Computed values

Compound & Space group & Theory & Remark & Enthalpy of formation [eV atom⁻¹] \\
\hline
MgY2Se4 & I-4 & r2SCAN meta-GGA & - & -1.71 \\
Fe7Al & I4/mmm & r2SCAN meta-GGA & doubtful & -0.10 \\
TaTiCo3Al3 & Pmm2 & HSE06 hybrid DFT & doubtful: it includes the strain energy of another functional's geometry & -0.03 \\
NaCuZrO3 & Cmcm & DFT (PBEsol) & - & -2.18 \\
Sc4SbTe3 & Pmm2 & HSE06 hybrid DFT & - & -1.31 \\
Y2Mn3NiSi4 & P-4m2 & HSE06 hybrid DFT & doubtful & -0.63 \\
C6H4F4Br2N2 & P-1 & rVV10 & - & -0.52 \\
PdO2F5 & P1 & mBEEF & doubtful: it includes the strain energy of another functional's geometry & -0.83 \\
Sc4CuO7 & C2/m & r2SCAN+rVV10 & - & -3.23 \\
Ga4AlBP6 & P3m1 & DFT-LDA & - & -0.29 \\
Ru3Si & Fm-3m & MACE-MPA-0 (machine-learned potential) & - & 0.02 \\
Ga2AsTe & P63/mmc & MS0 & - & -0.10 \\
La3CuO6 & P2/m & DFT (PBEsol) & - & -2.83 \\
InGaSbAs & Pmm2 & MS-PBEl & doubtful: it includes the strain energy of another functional's geometry & -0.17 \\
C5FeSe5 & C2/c & HSE06 hybrid DFT & doubtful: it includes the strain energy of another functional's geometry & 1.15 \\
HfZrTaO6 & Cmcm & SevenNet-0 (machine-learned potential) & - & -3.06 \\
IrCu5 & P4/mmm & RPA@r2SCAN & - & 0.07 \\
ZrPd2Sb & P63/mmc & HSE06 hybrid DFT & - & -0.89 \\
Ca4Cu4TeSSe4 & P-1 & DFT-LDA & doubtful: it includes the strain energy of another functional's geometry & -1.10 \\
Sr4IrAg3 & R-3m & r2SCAN+rVV10 & - & -0.17 \\
Sr3Lu4O9 & R3 & HSE06 hybrid DFT & - & -3.35 \\
NiGe3S2Te2 & R-3m & DFT (PBEsol) & - & -0.08 \\
ZrVCu2Pb4 & P4mm & BLYP & - & 0.28 \\
ordered CaS0.8Se0.2 & C2/m & DFT-LDA & doubtful: it includes the strain energy of another functional's geometry & -2.44 \\